When elpasolite K2LiAlF6 (absolute temperature 300 K) is calculated with DFT (r2SCAN), the frequency at 50% cumulative lattice thermal conductivity is 77 cm-1 and the frequency at 90% cumulative lattice thermal conductivity is 226 cm-1.